Calculated properties

We ran DD-RSH-CAM on a Hf dopant on a W site in 2H-tungsten diselenide and found that its closest hafnium–selenium distance, charge state 0 is 2.60 angstrom, its Δr(Hf) from the lattice site, q = 0 is 0.01 angstrom, its closest hafnium–selenium distance, charge state -1 is 2.60 angstrom, its Δr(Hf) from the lattice site, q = -1 is 0.00 angstrom, its closest hafnium–selenium distance, charge state -2 is 2.60 angstrom and its Δr(Hf) from the lattice site, q = -2 is 0.01 angstrom.
We ran DFT (r2SCAN) on a Hf dopant on a Zn site in sphalerite zinc selenide and found that its closest hafnium–selenium distance, charge state +1 is 2.55 angstrom and its Δr(Hf) from the lattice site, q = +1 is 0.07 angstrom.